| compound | symmetry | functional | theoretical direct band gap [eV] |
|---|---|---|---|
| ordered Ti₀.₅Zr₀.₅S₂ | P3m1, #156 | hybrid DFT (HSE06) | 1.179 |